First-principles data

clean (101)-oriented anatase-type TiO2 surface, surface Ti atom (bonded to 5 O, and to I of the adsorbate; 0.6 Å below the adsorbate-free surface's top heavy atom) beside reacted SiH2I2 (split into H2ISi (on O and Ti) and I (on Ti)), coverage = 0.86/nm2
functional: r2SCAN+rVV10
remark: other products may be lower
minimum bond distance r_min(Ti–O): 1.91 angstrom
largest bond length d(Ti–O): 2.12 angstrom
Ti–I bond length to the adsorbate: 2.70 angstrom

O vacancy next to 2 substitutional N on 2 neighboring O sites, near the interface of amorphous ZrO2 on amorphous Al2O3, within non-crystalline Al2O3, 0.1 Å from interface no. 1
functional: r²SCAN
remark: one site in one model; the glass itself may hold the carrier; the defect moves or rebonds away from this site; includes a wider rearrangement of the stack; the same calculation in HSE06 missed its lab check
thermodynamic charge-state transition energy (0/-2) measured from the valence band top of amorphous ZrO2: 3.68 eV

adsorbed CH3Br on Sc–Si-terminated ScSi(010) (lattice constants ordered c < a < b)
functional: r2SCAN+rVV10//rev-vdW-DF2
remark: the same calculation in rev-vdW-DF2 missed its lab check on binding energies
adsorption Gibbs free energy ΔG_ads(T, p) at T = 200 °C and p = 10 Pa, harmonic approximation: 0.36 eV
adsorption Gibbs free energy ΔG_ads(T, p) at T = 300 °C and p = 10 Pa, harmonic approximation: 0.57 eV
adsorption Gibbs free energy ΔG_ads(T, p) at T = 400 °C and p = 10 Pa, harmonic approximation: 0.78 eV

am-Ga2O3, Ga atom (bonded to 6 O at 1.84 to 2.18 Å), sample 7, generated by quenching, no defect introduced
functional: r2SCAN with semicore states
remark: such values missed their lab check; a learned potential made the glass
nuclear quadrupole coupling constant C_Q of ⁷¹Ga: -23.8 MHz

aqueous In(OH)2(H2O)-AsH2 + OH⁻ reaction (In–As cleavage, InAs cluster model), 1 further explicit water, etchant at 1 mol/L, an alternative to the lowest path found, hydrolysis
functional: PBE0-D3(BJ)/SMD//B3LYP-D4
remark: this method missed its lab check; the metal has fewer neighbors than in many solids, so may react far more easily than its film; the metal may hold too few waters; with so few waters the barrier may be far off; ωB97M-V's barriers on metals are below measured ones
Gibbs energy of activation at 25 °C taken as the largest increase from the reactants or any preceding minimum: 109.7 kJ mol⁻¹

the reaction Ti(CH3)Cp2* → TiCp2* + CH3* on Si/Ti-terminated C54-TiSi2(131) (axes a < b < c)
functional: rev-vdW-DF2
titanium-carbon distance in the activated complex (bond being broken): 3.41 angstrom
ν_imag of the transition state (magnitude, slab frozen): 145 cm⁻¹
net QTAIM charge on the adsorbate in the transition state: -0.29 e
zero-point energy correction to the forward activation energy: -0.04 eV

amorphous gallium-zinc oxide (1:5 Ga:Zn), Zn atom (neighbours O at 1.87, 1.91, 1.95 and 2.31 Å; nearest metal Zn at 2.59 Å; 4.52 Å from the defect) at an O vacancy holding one H (charge 0; as H on metal; the missing O was bonded to 5 Zn; nearest metals Zn at 2.0 Å, Zn at 2.2 Å, Zn at 2.2 Å, Zn at 2.4 Å and Zn at 2.5 Å)
functional: HSE06 on r2SCAN geometries
remark: not checked against measurements; a learned potential made the glass; it may ionize in a larger cell; the isotropic part lacks core polarization; this form is never the stable one in HSE06
isotropic value of the ⁶⁷Zn hyperfine A tensor: 19.4 MHz
principal value of A(⁶⁷Zn) with the smallest magnitude: 18.6 MHz
principal ⁶⁷Zn HFCC (middle in magnitude): 19.0 MHz
⁶⁷Zn hyperfine tensor eigenvalue of greatest magnitude: 20.6 MHz

amorphous indium-gallium oxide (2:1 In:Ga), O atom (bonded to 4 In; 2.91 Å from the defect) at an O vacancy holding one H (charge -1; as H on metal; the missing O was bonded to 4 In; nearest metals In at 2.1 Å, In at 2.2 Å, In at 2.3 Å, In at 2.4 Å and Ga at 2.7 Å)
functional: LAK on r2SCAN geometries
remark: such values missed their lab check; a learned potential made the glass; it may ionize in a larger cell; metals trap two of the electrons, and in HSE06 such forms are almost never as stable as charge +1
¹⁷O quadrupole coupling C_Q (eQV_zz/h): 3.34 MHz

the reaction AlH(CH3)2* → Al(CH3)2* + H* on Al-terminated γ-TiAl(110) precovered with 3.7 CH3CH(CH3)O per nm², 1.37 nm² cell
functional: r2SCAN+rVV10//rev-vdW-DF2
remark: the same calculation in rev-vdW-DF2 missed its lab check on clean surfaces' barriers; an adsorbed state may be short-lived; the layer rearranges into a higher form than its reference, and a lower one may exist; the search may have missed a lower arrangement of the layer; the barrier may be far too high, as the top wasn't joined to the reactant; no saddle, as the path falls straight to the products; the slab's lower magnetic state isn't used; further bonds break past the saddle
E_max(proposed path) − E(adsorbed reactant): 0.47 eV

bare Cu(111) surface, C atom (bonded to 2 H and 2 C) of intact adsorbed (3-dimethylaminopropyl)dimethylindium, coverage = 1.14/nm2
functional: r2SCAN ΔSCF on r2SCAN+rVV10 geometries
remark: its lab check passed, but had no case like this; partly dissociated, with a bond stretched by over 18%; at best metastable, as a reacted form is lower
C 1s binding energy (referenced to the Fermi level, calibrated to one measured line): 284.26 eV

amorphous In-Ga oxide (In:Ga = 1:1), O atom (bonded to 3 In and 1 Ga; 3.36 Å from the defect) at an O vacancy with one H 2.1 Å away (charge -1; as H on metal; the missing O was bonded to 1 In and 2 Ga; the metals nearest to the vacant site are Ga at 1.4 Å, In at 1.7 Å, Ga at 2.5 Å, Ga at 3.4 Å and Ga at 3.4 Å)
functional: LAK on r2SCAN geometries
remark: such values missed their lab check; a learned potential made the glass; the structure isn't a minimum in HSE06; metals trap two of the electrons, and in HSE06 such forms are almost never as stable as charge +1
¹⁷O quadrupole coupling C_Q (eQV_zz/h): 1.62 MHz

V_N–2H complex near the interface of SiO2 on the polar Al0.25Ga0.75N faces, 1.3 Å deep in Al0.25Ga0.75N, measured from interface 1, its cation face (0001) adjoining SiO2
functional: r²SCAN
remark: one site in one model; the passivant doesn't stay bonded at the defect; the defect moves or rebonds away from this site; this method missed its lab check
Ga-H bond distance, charge state +1: 1.530 angstrom
harmonic Ga-H stretching-mode wavenumber (q = +1): 2065 cm⁻¹
anharmonic Ga–H stretching frequency, charge state +1: 2005 cm⁻¹
harmonic Ga-D stretch wavenumber at charge state +1: 1471 cm⁻¹
anharmonically corrected Ga-D stretch wavenumber for charge state +1: 1440 cm⁻¹

the reaction SiH3Cl* → SiH3* + Cl* on Si-terminated IrSi(011) (axes b < a < c) precovered with 4.4 PF3 per nm², 1.57 nm² cell
functional: rev-vdW-DF2
remark: this method missed its lab check on clean surfaces' barriers; only an estimate, as no saddle converged
forward barrier Ea,fwd, referenced to the adsorbed reactant: 0.50 eV
ETS relative to the gas-phase reactant: 0.22 eV

hydroxylated α-cristobalite SiO2(101) (single silanols, 4.9 OH/nm²), band of the bend of OH bonded to Hf and Si (mixed with the O-C stretch of CH3 bonded to O; one mode per cell) at the reacting site after the step O-Hf(OMe)3* + H2S → O-Hf(OMe)2(SH)* + MeOH (earlier: Hf(OMe)4 monomer binds at O-H and loses OMe as MeOH), A_cell = 1.6 nm²
functional: GGA-PBEsol
remark: not checked against measurements; the product may have lower forms; rough, from few k-points
in-plane infrared intensity Ix + Iy per cell: 96 km/mol

bond scission in Ru(CO)5* giving Ru(CO)4* and CO* on the Al-terminated (100) facet of RuAl bearing 14.9 Al adatoms per nm², lateral cell area: 1.61 nm²
functional: harmonic transition-state theory on RPBE//rev-vdW-DF2
remark: an adsorbed state may be short-lived; the surface itself rearranges; the layer is metastable; may be too fast, as any rise to the separated fragments isn't counted; further bonds break past the saddle
base-10 logarithm of the forward reaction rate constant in s⁻¹ at 200 °C: 11.6
base-10 logarithm of the forward reaction rate constant in s⁻¹ at 300 °C: 11.8
base-10 logarithm of the forward reaction rate constant in s⁻¹ at 400 °C: 11.9

N3≡Ga• dangling bond near the SiO2/GaN polar-face interfaces, 0.7 Å into the GaN from interface 1, the Ga face, (0001), of GaN against SiO2, total charge 0, reaction: Ga• + HCl → Ga-Cl + H
functional: RPBE
remark: one path at one site in one model; the released atom ends up bonded, not free; an end point may not be fully relaxed; not checked against measurements
formation energy of the final state from the neutral dangling bond and gas-phase HCl: 2.06 eV

hexagonal lanthana in P-3m1, Fe-on-La substitution, charge +1, spin 3, about Cs symmetry, nucleus: O with 5 La at 2.68 to 2.80 Å and 4 O at 2.97 to 3.02 Å, 3.31 Å from the atom with the most spin
functional: PBEsol on HSE06 geometries
remark: not a gapped ground state in this method
¹⁷O isotropic hyperfine coupling constant: -3.58 MHz
¹⁷O anisotropic hfi parameter (A∥ − a)/2: -13.9 MHz
¹⁷O nuclear quadrupole coupling e²Qq/h: -9.62 MHz
∫(ρ↑ − ρ↓) dV over the atom's Voronoi cell: 0.589 electrons

breaking of the Si-N bond by F⁻(aq) in silicon nitride modeled as the cluster SiF3-N(SiH3)2, 1 M etchant, 2 more waters treated explicitly, associative channel
functional: r2SCAN-D4/SMD//B3LYP-D4
remark: this method missed its lab check; no saddle was found, so a constrained structure stands in for it
free energy of the Si–F bond-forming transition state TS1 relative to the isolated reactants at 25 °C: 28.0 kJ mol⁻¹

polar orthorhombic (Pca21) Hf0.5Zr0.5O2 with Mg on 6.25% of the cation sites and W on 6.25% of the cation sites, zero stress, one Hf14Zr14Mg2W2O64 special quasirandom structure (SQS)
functional: r²SCAN
remark: not checked against measurements
mean optical dielectric constant: 4.92

monoclinic ZrO2 in P21/c, C on O's site next to Y on Zr's site, charge +2, spin 1/2, on the O site with 3 Zr at a mean 2.09 Å, about C1 symmetry, nucleus: Zr with 6 O at 2.04 to 2.32 Å and 1 C at 2.54 Å, 2.54 Å from the atom with the most spin
functional: HSE06
remark: the sign means little, as η is near 1
quadrupolar coupling constant of ⁹¹Zr: 40.5 MHz
asymmetry parameter of the electric-field-gradient (EFG) tensor: 0.97

WSSe (S-W-Se upward) sliding atop WSSe (Se-W-S upward) from AbA BcB to AbA CaC stacking, biaxial strain of +4%, stacking sequence read from the bottom up, capital letters denote anions
functional: r2SCAN+rVV10
remark: this method missed its lab check
shear domain wall width (Frenkel-Kontorova model): 3.77 nm

a-In–Ga–Zn–O with cation ratio In:Ga:Zn = 1:1:2, Zn atom (bonded to 4 O; 1.88 Å from the defect) at an O vacancy (charge +2; the missing O was bonded to 4 Zn; nearest metals Zn at 1.9 Å, Zn at 2.2 Å, Zn at 2.4 Å, Zn at 2.7 Å and Zn at 2.9 Å)
functional: r²SCAN
remark: not checked against measurements; a learned potential made the glass; without the cell's charged background, about 0.2 eV higher per unit of positive charge; with the core hole its sign may differ
ΔEB(Zn 1s, initial state) with respect to the pristine-film Zn average: 0.35 eV
initial-state ΔBE(Zn 1s) vs. the same atom without the defect: 0.67 eV

third intermediate in the aqueous oxidation of the Si-Si bond of SiF3-SiF3 (a cluster model of silicon) by peracetic acid, 3 further explicit waters, etchant at 1 mol/L, multistep oxidation; at this point: with the bond whole
functional: B3LYP-D4/C-PCM
Si–Si_LG distance (LG: leaving group): 2.363 angstrom

bare zinc-blende ZnS(110), surface Zn atom (bonded to 3 S, and to Cl and Hf of the adsorbate; 0.5 Å below the adsorbate-free surface's top heavy atom) beside intact adsorbed HfCl4, coverage = 0.82/nm2
functional: r2SCAN ΔSCF on r2SCAN+rVV10 geometries
remark: its lab check passed, but had no case like this; its calibration, in a metal, may not carry over
Zn 2p3/2 BE (vs. E_vac of the adsorbate-free surface, one-point calibration to experiment): 1027.56 eV

one Kr atom on free-standing graphene with a ten-atom hole (two fused rings) whose 8 rim atoms each carry one H, at the penetration transition state
functional: r2SCAN+rVV10
mean in-plane outward displacement of the nearest H atoms from the guest (pore widening): 0.14 angstrom

ZrO2 in the tetragonal P42/nmc structure with In replacing 6.25% of the cations, charge-balanced by vacancies on 1.56% of the O sites, film constrained in plane to the (111) net of the polar phase, biaxially strained by 0%, own lowest-energy orientation, alloy modeled by one Zr30In2O63 SQS
functional: GGA-PBEsol
remark: not checked against measurements
calculated VBM–CBM gap (counting any defect levels): 3.61 eV

cluster of 3 Mn atoms on Ta(110), most stable configuration found, no reaction with the surface
functional: r2SCAN+rVV10
remark: this method missed its lab check
energy per atom to break the cluster up completely into isolated adatoms on the surface: 0.07 eV
detachment energy of one atom to an isolated adatom: 0.16 eV
binding energy per atom relative to free atoms (positive = bound): 3.51 eV

bare Pd(111) surface, Ga atom (in CH3Ga; bonded to C, and to 3 Pd of the surface) of reacted GaMe3 (split into CH3Ga (on Pd) and 2 × CH3 (on Pd)), coverage = 0.95/nm2
functional: RPBE ΔSCF on r2SCAN+rVV10 geometries
remark: its lab check passed, but had no case like this; its calibration, in a metal, may not carry over; other products may be lower
Ga 2p3/2 binding energy (referenced to the Fermi level, calibrated to one measured line): 1116.23 eV

Si dangling bond (backed by two Si and one O) with B in place of the Si near the interface of SiO2 on Si0.75Ge0.25(001) strained to Si, 0.8 Å from interface 2 on the Si0.75Ge0.25 side
functional: HSE06
remark: one site in one model
integrated spin density in charge state 0: 0.00 μ_B
B–O bond length, the shortest bond of the B atom, in charge state 0: 1.341 angstrom
partial charge of the boron atom from intrinsic atomic orbitals, charge state 0: 0.06 e

OsAl in Pm-3m, Re on Al's site, rich limits set by the pure elements or spontaneous vacancies, ignoring other compounds
functional: RPBE on r2SCAN geometries
remark: not checked against measurements
solution energy of Re under Os-rich conditions, relative to bulk Re: 0.18 eV
solution energy of Re under Al-rich conditions, relative to bulk Re: 0.91 eV

the aqueous cleavage of the Si-C bond of SiF3-CF3 (a cluster model of a low-k film, as made or after a plasma) by HF, 3 further explicit waters, etchant at 1 mol/L, associative path
functional: r2SCAN-D4/SMD//B3LYP-D4
remark: this method missed its lab check
free energy of the pre-reaction complex with respect to the isolated reactants at 25 °C: 31.4 kJ mol⁻¹
Gibbs free energy of the intermediate (adduct) relative to the separated reactants at 25 °C: -54.0 kJ mol⁻¹
free-energy barrier height of TS2 vs. free reactants (Si–O made, Si–C broken, H transferred), 25 °C: 60.0 kJ mol⁻¹
ΔG of the product complex vs. separated reactants (25 °C): -150.8 kJ mol⁻¹

a 6-atom Re cluster on hydroxylated α-Al2O3(0001), with 15.3 bridging OH per nm², lowest form found, unreacted with the surface
functional: r2SCAN+rVV10
remark: this method missed its lab check; rests on an intact structure that is metastable against reacting with the surface
energy per atom to break the cluster up completely into isolated adatoms on the surface: 3.77 eV
detachment energy of one atom to an isolated adatom: 6.01 eV
E_form per atom (vs. bulk metal): 3.41 eV
binding energy per atom relative to free atoms (positive = bound): 4.55 eV
fragmentation energy, N → 4 + 2 atoms, both fragments adsorbed: 7.61 eV
fragmentation energy, N → 3 + 3 atoms, both fragments adsorbed: 8.24 eV